interstitial-O-containing asymmetric Σ27 GB in bcc Mo, planes (1 $\bar{4}$ 1)/($\bar{1}$1 $\bar{4}$ 5), misorientation angle 35.4°, site ranked 46 of 87 from the most stable by a learned potential, 0.79 solute atoms per nm² by PBEsol (remark: not checked against measurements; the solute changed the boundary's structure) → segregation energy relative to the most stable bulk Mo site (negative = bound) -1.72 eV